compound, symmetry, theory, enthalpy of formation [eV per atom]
Cu2BaSb2, #139, r²SCAN, -0.54